Simulation summary

We ran r2SCAN on orthorhombic Ga₃InY₄ (Pmm2) and found that its shear modulus is 45.1 GPa, its Young's modulus is 111 GPa, its Poisson ratio is 0.23, its density is 5.64 g/cm³, its hydrostatic bulk modulus is 69.2 GPa and its universal anisotropy index is 0.42.

When monoclinic AuCu₂Cs₂I₆ (C2/m) is calculated with r²SCAN+rVV10, the hole mass (along b) is 1.3 m_e, the hole mass (normal to the ab plane) is 2.6 m_e and the hole mass (along a) is 18 m_e.

When tetragonal Mo₂YLaO₈ (I-4) is calculated with HSE06, the calculated band gap is 1.66 eV.

When monoclinic Sc₆As₂SeS₃ (C2/m) is calculated with r2SCAN, the plasma frequency is 3.83 eV, the rms Fermi velocity is 5.03 ×10⁵ m/s, the resistivity times mean free path is 17.9 ×10⁻¹⁶ Ω m², the lowest plasma frequency is 3.51 eV, the highest plasma frequency is 4.21 eV and the resistivity times mean free path along best axis is 15.4 ×10⁻¹⁶ Ω m².

We ran r²SCAN+U on K2Cr2SnO6 (C2/m) and found that its formation energy is -2.14 eV per atom.

When monoclinic Cu₂TlO₄ (C2/c) is calculated with r²SCAN shifted to the HSE06 gap, the refractive index at long wavelengths is 2.92, the electronic permittivity is 8.55, the refractive index at 589 nm is 3.02, the birefringence at long wavelengths is 0.594, the birefringence at 589 nm is 0.924 and the onset of direct absorption at 1 per μm is 1.79 eV.

When hexagonal AuSc₆Sb₂ (P-62m) is calculated with r2SCAN, the mean Bader basin volume (Sc) is 14.1 Å³, the mean Bader basin volume (Au) is 40.3 Å³ and the mean Bader basin volume (Sb) is 41.0 Å³.

When Fr2AgF8 (I4/mmm) is calculated with r2SCAN, the distance to the next valence band of its spin is 0.99 eV.